DFT results

CsRbHfI$_{6}$ (space group No. 216) by DFT-PBE => calculated smallest direct gap 2.195 eV
W$_{2}$TeO$_{9}$ (space group No. 123), biaxially strained by +2% in the (001) plane by LAK => calculated smallest direct gap 1.552 eV